Within r²SCAN, the (010) surface of IrNi5 (Amm2) (6.4 Å film) is found to have a workfunction of 4.48 eV. The (100) surface of Ta4N5 (I4/m) (6.8 Å film) was studied in GGA-PBEsol, where its E_surf equals 2.28 J m⁻².